DFT results

Within PET-OMAD-S (machine-learned potential), α-SnS (space group Pnma) (-1% biaxial strain in the (100) plane) (remark: doubtful: it relaxed to a cell whose proportions differ from the given one's by over 8%) is found to have an E_strain of 1.315 meV atom⁻¹ and an avg. in-plane stress (+ = tension) of -0.846 GPa.
Within PBEsol+SOC, Heusler-type Mn3Si (remark: doubtful) is found to have a total magnetic moment per atom of 0.27 μ_B/atom.
Within DFT (LDA), AgC2Se2O6F6 (space group P-1) (remark: doubtful: it includes the strain energy of another functional's geometry) is found to have a heat of formation of -0.86 eV atom⁻¹.
K2NaCsI4 (space group P2/m) was studied in DFT-PBEsol, where its B_0 equals 12 GPa.
BaZrF6 (space group Cmme) (-1.5% biaxial strain in the (001) plane) was studied in DFT-PBEsol (remark: without LO-TO splitting), where its ω_max(Γ) equals 553 cm-1.
Within PET-MAD-S 1.6 (machine-learned potential), CuGa3As2Te2 (space group P-4m2) is found to have a volume per atom of 25.1 Å³ per atom.
ScVO4 (space group P2/c) (at 3 GPa) was studied in HSE06+BSE, where its binding energy E_b of the lowest-energy direct exciton equals 0.676 eV, its optical gap (lowest bright exciton) equals 2.887 eV and its index of refraction n at a wavelength of 589 nm accounting for electron-hole attraction equals 2.544.
Within DFT-PBEsol, HgLi2Cl3I (space group P1) is found to have a heat of formation of -1.25 eV atom⁻¹.